DFT results

According to AM05, BaSrAg₄As₄ (#141) (remark: doubtful: it includes the strain energy of another functional's geometry) has a formation energy of -0.52 eV/atom.
According to DFT-PBE, SrCaZrTiO₆ (#82) has a formation energy of -3.32 eV/atom.
According to DFT-PBEsol, Ag₃As (#185) has a formation energy of 0.09 eV/atom.
According to DFT-PBEsol, a 2D sheet of ZrSnS₂TeSe has a formation energy of -0.78 eV/atom.